Simulation summary

compound	symmetry	case	method	result
AsSeS	P21	electrons	HSE06 + SOC	Seebeck coefficient at 600 K (doping 1e+18 per cm³) -668 μV/K; Seebeck coefficient at 600 K (doping 1e+19 per cm³) -470 μV/K; Seebeck coefficient at 600 K (doping 1e+20 per cm³) -276 μV/K; Seebeck coefficient at 600 K (doping 1e+21 per cm³) -106 μV/K
GeMgP2	I-42d	-	DFT-r2SCAN	largest shear thickness coupling k2 0.5 %; largest clamped film e31f 0.19 C/m²; largest harvesting figure 0.4 GPa
AgZn2InTe4	I-42m	-	HSE06 + SOC	undoped Seebeck coefficient (a, 900 K) -444 μV/K; undoped Seebeck coefficient (c, 900 K) -423 μV/K
Ba2BiO6Ta	R-3	-	DFT-r2SCAN	energy above hull 10 meV/atom; cohesive energy 5.91 eV/atom; density 8.01 g/cm³; formation energy with spin-orbit coupling -2.717 eV/atom
BaBi2Sr2	P-3m1	conduction electrons	HSE06 + SOC	highest power factor over relaxation time (with a coefficient of at least 100 microvolt per K, 300 K) 8.8 ×10¹⁰ W/(m K² s)
AlCOSc	P6_3mc	-	DFT-r2SCAN	band gap's slope at 300 K (by thermal expansion) 0.00 meV/K; band gap's zero point shift (by thermal expansion) -1 meV; band gap's shift at 300 K (by thermal expansion) -1 meV
MgN2Zr	R-3m	conduction electrons	HSE06 + SOC	Seebeck coefficient at 600 K (doping 1e+18 per cm³) -579 μV/K; Seebeck coefficient at 600 K (doping 1e+19 per cm³) -382 μV/K; Seebeck coefficient at 600 K (doping 1e+20 per cm³) -194 μV/K; Seebeck coefficient at 600 K (doping 1e+21 per cm³) -61 μV/K
As4Hf3NiPd3	Pm	-	DFT-r2SCAN	rms displacement at 298 K (Pd, a) 0.088 Å; rms displacement at 298 K (Pd, b) 0.085 Å; rms displacement at 298 K (Pd, c) 0.079 Å; rms displacement at 298 K (As, a) 0.075 Å; rms displacement at 298 K (As, b) 0.073 Å; rms displacement at 298 K (As, c) 0.075 Å